| Formula | Space group | System | Functional | Remark | Result |
|---|---|---|---|---|---|
| amorphous Si3N4 with 4.3 NH2 and 4.3 NH per nm² | - | etch step (*N)3Si(NH2) + HF(g) + HF(g) → (*N)3SiF + HF(g) + NH3(g) (HF replacing NH2, with a second HF as the proton's relay), at the Si that starts bonded to N at 1.72, N at 1.75, N at 1.77 and N at 1.77 Å, whose 1.72 Å bond breaks, 1.16 nm² cell | RPBE//r²SCAN+rVV10 | not checked against measurements; its edge-sharing tetrahedra may be unusually reactive; one patch of a glass that a learned potential made; one site of one small amorphous model; the surface is metastable, as it has a lower form | relative energy of the separated products (separated reactants = 0) -1.18 eV; energy change on forming the adsorbed products from the separated reactants -1.53 eV; desorption energy E_des of both gas-phase products 0.35 eV |
| wurtzite-structure GaN containing 12.5 at.% strontium and 12.5 at.% zirconium relative to total cations | - | stress-free, one quasi-random Ga36Sr6Zr6N48 cell, uniform polarization reversal through the layered hexagonal structure | r²SCAN+rVV10 | - | anion switching displacement relative to the cations (mean) 1.248 angstrom; Z* of an anion averaged over its travel -3.02 e |
| In-Ga-Zn oxide (amorphous, 1:3:6 metal atomic ratio) | - | O atom (bonded to 1 In, 1 Ga and 1 Zn; 3.46 Å from the defect) at interstitial H (charge -1; as a hydroxyl; nearest metals Zn at 2.3 Å, Zn at 2.3 Å, Zn at 2.6 Å, Zn at 2.7 Å and In at 2.8 Å) | LAK on r²SCAN geometries | such values missed their lab check; a learned potential made the glass; metals trap two of the electrons, and in HSE06 such forms are almost never as stable as charge +1 | nuclear quadrupole coupling constant C_Q of ¹⁷O 4.32 MHz |
| low-cristobalite SiO2(101) carrying 4.9 single silanol (≡Si–OH) sites per nm² | - | etch step (*O)SiCl3 + HCl(g) → *OH + SiCl4(g) (HCl breaking the last Si-O back bond; once the site has reacted with 2 HCl), 1.63 nm² cell | r²SCAN+rVV10 | - | zero-point vibrational energy (ZPVE) correction to the barrier height from the adsorbed state 0.01 eV; ΔZPE (separated reactants → TS) 0.06 eV; zero-point vibrational energy (ZPVE) correction to the pre-reaction adsorption energy 0.05 eV; ΔE_ZPE (separated reactants → separated products) 0.11 eV |
| Si on Hf's site near the interface of monoclinic HfO2(001) on amorphous SiO2 | - | 1.3 Å into the monoclinic HfO2 from interface 1, at a site bonded to 7 O | hybrid DFT (HSE06) | one site in one model; this method missed its lab check | isotropic Si-29 hyperfine coupling constant of the atom with the largest spin density, charge state -1 -1482.3 MHz |
| bare Pd(111) slab | - | F atom (bonded to 3 Pd of the surface; one of 2 alike) of reacted F2 (split into 2 × F (on Pd)), coverage 0.95 per nm² | PBEsol ΔSCF on r²SCAN+rVV10 geometries | its lab check passed, but had no case like this; other products may be lower | binding energy of the F 1s photoemission line (zero at the Fermi level, calibrated using one measured line) 682.14 eV |
| In-Ga-Zn oxide (amorphous, 2:3:1 metal atomic ratio) | - | O atom (bonded to 2 In and 1 Zn; 2.89 Å from the defect) at an O vacancy holding one H (charge +1; as H on metal; the missing O was bonded to 2 Ga and 1 Zn; nearest metals Ga at 1.7 Å, Zn at 2.2 Å, Ga at 2.2 Å, Zn at 2.8 Å and Ga at 3.2 Å) | HSE06 on r²SCAN geometries | such values missed their lab check; a learned potential made the glass; includes a lasting rearrangement of the glass | nuclear quadrupole coupling constant C_Q of ¹⁷O 6.62 MHz |
| SiH(NMe2)3 adsorbed on a free monolayer of WSe2 | - | coverage 0.66 per nm², intact | r²SCAN+rVV10 | - | adsorbate net charge from Bader analysis -0.01 e; vacuum-level change caused by the adsorbate -0.28 eV |
| TaSi2 | P6_222 | Be_i diffusion | optB86b-vdW on r²SCAN geometries | not checked against measurements | migration energy along [100] 1.71 eV; migration barrier in all three dimensions 2.16 eV; transition-state solution energy of Be, highest saddle, vs. elemental bulk Be 3.40 eV |
| gaseous StBu | - | name: tert-butanethiyl radical | G0W0@ωB97X-D3(BJ)//ωB97X-D3(BJ) | not checked against measurements | ionization energy of occupied level 7, counted from the highest, degenerate levels grouped 13.5 eV; ionization energy of occupied level 8, counted from the highest, degenerate levels grouped 14.2 eV; ionization energy of occupied level 9, counted from the highest, degenerate levels grouped 15.5 eV; ionization energy of occupied level 10, counted from the highest, degenerate levels grouped 15.6 eV; ionization energy of occupied level 11, counted from the highest, degenerate levels grouped 17.9 eV; ionization energy of occupied level 12, counted from the highest, degenerate levels grouped 21.2 eV |
| interstitial O near the interface of amorphous HfO2 on amorphous InGa3Zn2O8 | - | 0.4 Å into the amorphous InGa3Zn2O8 from interface 2, bonded to 1 Ga + 1 Hf + 1 O at charge 0, bonded to 1 Ga + 2 Hf + 1 Zn at charge -2 | hybrid DFT (HSE06) | one site in one model; this method missed its lab check | isotropic O-17 hyperfine coupling constant of the atom with the largest spin density, charge state -1 -57.9 MHz |
| MoOCl4 adsorbed on Si-terminated Mo3Si(110) precovered with 5.2 I per nm² | - | 1.35 nm² cell | r²SCAN+rVV10//rev-vdW-DF2 | the same calculation in rev-vdW-DF2 missed its lab check on clean surfaces | Ead (negative = bound) -2.68 eV |